DFT results

- La2IrPd (P21/m), (010) surface, 6.5 Å film: DFT (PBEsol) specific surface energy 1.2 J m-2
- HfZrAg (100) surface (No. 129), film thickness 4.6 Å: HSE06 hybrid DFT work function Φ 3.4 eV
- In₂AlAs₃ (100) surface (No. 5), film thickness 18.9 Å: HSE12 E_vac − E_VBM 5.6 eV
- HfNbPt14 (Cmmm): DFT (PBEsol) E_form -0.5 eV/atom
- Ru₃Co₅ (No. 25): r2SCAN meta-GGA volume 12 Å3/atom
- PtPdZn₄ (100) surface (No. 12), film thickness 12.2 Å: HISS computed E_gap 0.0 eV
- InGa5Al2N8 (P-42m), neutral Al interstitial, 32-atom cell, from the pure elements: HSE06 hybrid DFT (remark: doubtful: it includes the strain energy of another functional's geometry) formation energy 6.6 eV
- YZn₂Ga, (101̄0)-oriented film, ~7 Å thick, indexed on the ordered crystal's axes, outermost Y replaced by Gd: DFT (PBEsol) work function Φ 3.1 eV
- Pd8CuGe2 (Immm), (001) surface, 5.7 Å film: HSE06 hybrid DFT work function Φ 5.1 eV
- SrCa₂Te₃ (001) surface (No. 71), film thickness 20.4 Å: vdW-DF3-opt2 electron affinity (EA) 3.4 eV
- Sr4Ca3, (110) film, about 10 Å thick ({110} on the underlying cubic axes), with Y for the outermost Ca: HSE06 hybrid DFT N(E) within ~0.2 eV of EF 1.357 states/eV per atom
- Ga₃Al₂Sb₅ (100) surface (No. 5), film thickness 19.4 Å: SOGGA electron affinity (EA) 4.2 eV